First-principles data

Calculations on an O atom (neighbours In at 2.05 Å (which has 5 O), In at 2.08 Å (5 O), In at 2.09 Å (5 O)) in In-Zn-O in the amorphous phase (In:Zn at. ratio 5:1) (defect-free, quenched sample 4, 1 eV broadening, energy scale calibrated to ZnO's measured peak) with r²SCAN with half a core hole (remark: such values missed their lab check; a learned potential made the glass) yield an onset of the O K-edge absorption (where the cross-section reaches 0.25 Mb) of 531.44 eV, a centroid of the O K-edge absorption (over 528 to 548 eV) of 538.32 eV, a peak energy of the O K-edge absorption (1st of 3 peaks) of 533.8 eV, a peak energy of the O K-edge absorption (2nd of 3 peaks) of 535.8 eV and a peak energy of the O K-edge absorption (3rd of 3 peaks) of 544.5 eV. Calculations on Au on Ga's site at the As core of the perfect 60° dislocation in GaAs (F-43m) (Burgers vector 1/2⟨110⟩, line along ⟨110⟩, glide plane (111), core structure: glide set, with a 5/7 ring and a single period, one defect per 16.0 Å of line) with r2SCAN yield a distance from Au to its nearest atom (in the bulk, charge -1) of 2.49 Å, a Löwdin charge of Au (in the bulk, charge -1) of 0.67 e and a Hirshfeld moment of Au (in the bulk, charge -1) of 0.20 μB. Calculations on the reaction Rh(C2H4)2(acac)* → Rh(C2H4)2* + acac* on Rh(111) precovered with 1.3 acac per nm² (1.57 nm² cell, acac: acetylacetonate) with rev-vdW-DF2 yield a Rh-O distance in the transition state (breaking bond) of 2.41 Å, a magnitude of the transition state's imaginary frequency (rigid slab) of 33 cm-1, a net Bader charge on the adsorbate in the transition state of -0.43 e and a zero-point correction to the forward barrier of -0.04 eV. With HSE06, we obtain for vacancy-compensated Ho-doped Hf0.5Zr0.5O2 (monoclinic, P21/c) with 18.8% Ho on cation sites and 4.69% vacancies on O sites (stress-free, one quasi-random Hf13Zr13Ho6O61 cell) (remark: not checked against measurements) a mean optical permittivity of 4.20.